Simulation summary

Task: estimate the r2SCAN+rVV10 result for CaCu3SiGe3O12 (R-3) (remark: doubtful).
Answer: reciprocal of the direction-averaged inverse hole effective mass 4.726 m_e

Q: What does B1WC give for a neutral H vacancy in Rb2MgFeH6 (P-3m1) (60-atom cell)?
A: The net magnetic moment of the simulation cell (spin only) is 1 μ_B.